Computed values

Within r2SCAN, CuAuZn2 (I4/mmm) is found to have a unscreened plasma energy of free electrons of 9.27 eV, a least unscreened plasma energy over polarisations of 8.99 eV, a lowest plasmon of 11.48 eV, a plasmonic quality −ε1/ε2 at 633 nm of 1.7, a sunlight absorbed by an opaque piece of 19 % and a daylight through a 10 nm film of 37 %.